First-principles data

r2SCAN+rVV10 gives LaCo2As3 (space group Amm2) a magnetic moment per atom of 0.00 Bohr magnetons per atom. r2SCAN+U gives Mn13O24P2 (space group F222) a magnetic moment per atom of 1.36 Bohr magnetons per atom. r²SCAN predicts that Mg3O5Ti (space group C2) has a magnetic moment per atom of 0.00 Bohr magnetons per atom. r²SCAN gives Mn2TiAl (space group Fm-3m) a magnetic moment per atom of 0.82 Bohr magnetons per atom. r²SCAN gives GeMn4Si3 (space group R3) a magnetic moment per atom of 1.03 Bohr magnetons per atom. r2SCAN+rVV10 gives Au3SbSe4 (space group P2/c) a magnetic moment per atom of 0.00 Bohr magnetons per atom. r2SCAN+rVV10 gives Mo3S7 (space group P-1) a magnetic moment per atom of 0.00 Bohr magnetons per atom. r²SCAN predicts that As2SnY3 (space group P-3m1) has a magnetic moment per atom of 0.00 Bohr magnetons per atom. r²SCAN predicts that BeP2Zn (space group Cmcm) has a magnetic moment per atom of 0.00 Bohr magnetons per atom. r2SCAN+rVV10 gives Mo3N5SiSn (space group R-3m) a magnetic moment per atom of 0.00 Bohr magnetons per atom. r2SCAN+rVV10 gives Bi2IrTe6V (space group Pm) a magnetic moment per atom of 0.00 Bohr magnetons per atom. r²SCAN predicts that B2Ir5ScSnV (space group Pmc2_1) has a magnetic moment per atom of 0.00 Bohr magnetons per atom. r²SCAN predicts that Cr2CAs (space group R-3m) has a magnetic moment per atom of 0.00 Bohr magnetons per atom. r2SCAN+rVV10 predicts that Al2FeTe6Zn (space group P2) has a magnetic moment per atom of 0.01 Bohr magnetons per atom. r²SCAN predicts that orthorhombic FeMnP has a magnetic moment per atom of 1.33 Bohr magnetons per atom. r²SCAN gives GaGeSi2N5 (space group P21/c) a magnetic moment per atom of 0.00 Bohr magnetons per atom. r²SCAN predicts that AgMoO5Sc (space group P2_12_12_1) has a magnetic moment per atom of 0.00 Bohr magnetons per atom. r²SCAN gives Fe3Rh3RuSn4Ti4 (space group P-43m) a magnetic moment per atom of 0.09 Bohr magnetons per atom. r²SCAN predicts that Al2Be7CoFe2 (space group R-3m) has a magnetic moment per atom of 0.33 Bohr magnetons per atom. r2SCAN+rVV10 predicts that EuN3Ni3 (space group R-3) (remark: the magnetic order is undecided) has a magnetic moment per atom of 0.52 Bohr magnetons per atom. r²SCAN gives CTaTi2 (space group Cmmm) a magnetic moment per atom of 0.00 Bohr magnetons per atom. r²SCAN gives GaW (space group P4/nmm) a magnetic moment per atom of 0.00 Bohr magnetons per atom. r2SCAN+U predicts that Au2Cu2O4Ti (space group P2/m) (remark: the magnetic order is undecided) has a magnetic moment per atom of 0.00 Bohr magnetons per atom. r²SCAN predicts that MgMnSn (space group F-43m) has a magnetic moment per atom of 0.00 Bohr magnetons per atom. r²SCAN gives Bi2O3 (bismuth sesquioxide) (space group P6_3) a magnetic moment per atom of 0.00 Bohr magnetons per atom. r²SCAN gives ZrO2 (zirconium(IV) oxide) (space group C2/c) a magnetic moment per atom of 0.00 Bohr magnetons per atom. r2SCAN+rVV10 predicts that CoLa2S5Ti (space group P2_1/c) has a magnetic moment per atom of 0.00 Bohr magnetons per atom. r2SCAN+U predicts that Sm2Cu3O6 (space group C2/m) (remark: 4f moments left out) has a magnetic moment per atom of 0.00 Bohr magnetons per atom. r²SCAN predicts that Be3O3Te2Zn2 (space group P321) has a magnetic moment per atom of 0.00 Bohr magnetons per atom. r2SCAN+U gives MoNbO4 (space group I4_1md) a magnetic moment per atom of 0.00 Bohr magnetons per atom. r2SCAN+rVV10 predicts that Bi8Te7 (space group C2/m) has a magnetic moment per atom of 0.00 Bohr magnetons per atom. r²SCAN gives IrO5Sc2 (space group Cmcm) (remark: the magnetic order is undecided) a magnetic moment per atom of 0.06 Bohr magnetons per atom.